Computed values

[PET-OMAD-S (machine-learned potential)] Li₂NbSbSe₆ in #148 (remark: without LO-TO splitting): highest phonon wavenumber at q = 0 (without LO–TO splitting) = 324 cm^-1
[DFT (LDA)] ordered AlAs₀.₅Sb₀.₅ in #160, +0.8% equibiaxial strain in (10-10) (remark: without LO-TO splitting): highest phonon wavenumber at q = 0 (without LO–TO splitting) = 357 cm^-1
[DFT-PBEsol] Ca₂Ir₂O₅ in #55 (remark: without LO-TO splitting): highest phonon wavenumber at q = 0 (without LO–TO splitting) = 670 cm^-1
[GFN1-xTB (tight binding)] AlB₅As₆ in #38 (remark: without LO-TO splitting): highest phonon wavenumber at q = 0 (without LO–TO splitting) = 946 cm^-1
[rigid-ion Morse (force field)] ordered Sn₀.₅Ge₀.₅O₂ in #65, +1.5% strain applied along the [001] axis (remark: without LO-TO splitting): highest phonon wavenumber at q = 0 (without LO–TO splitting) = 914 cm^-1
[RPBE+D3] Al₂NP in #156, +1% equibiaxial strain in (0001) (remark: without LO-TO splitting): highest phonon wavenumber at q = 0 (without LO–TO splitting) = 640 cm^-1
[PET-OMat-S (machine-learned potential)] HfTi₆N₇ in #139 (remark: without LO-TO splitting): highest phonon wavenumber at q = 0 (without LO–TO splitting) = 603 cm^-1
[PET-OMAD-S (machine-learned potential)] ZnAl₂ in #164, -2% equibiaxial strain in (0001) (remark: without LO-TO splitting): highest phonon wavenumber at q = 0 (without LO–TO splitting) = 272 cm^-1